a-InGaZnO4 cooled at a rate of 3 × 10¹² K/s, Ga atom (bonded to 4 O; 3.99 Å from the defect) at an O vacancy (charge 0; the missing O was bonded to 1 Ga and 2 Zn; nearest metals Zn at 1.5 Å, Ga at 1.7 Å, Zn at 1.9 Å, Zn at 3.2 Å and Zn at 3.5 Å)
functional: LAK on r²SCAN geometries
remark: such values missed their lab check; a learned potential made the glass; the sign means little, as η is near 1
⁷¹Ga NMR quadrupolar coupling parameter C_Q: 17.2 MHz

indium gallium oxide (amorphous, 3 In per 1 Ga), Ga atom (bonded to 4 O; 2.84 Å from the defect) at interstitial H (charge -1; as H on metal; nearest metals In at 1.8 Å, In at 2.0 Å, Ga at 2.8 Å, In at 3.0 Å and Ga at 3.7 Å)
functional: r²SCAN
remark: such values missed their lab check; a learned potential made the glass; usually not the lowest form at this charge
⁷¹Ga NMR quadrupolar coupling parameter C_Q: 17.6 MHz
asymmetry ηQ of the quadrupole coupling tensor: 0.59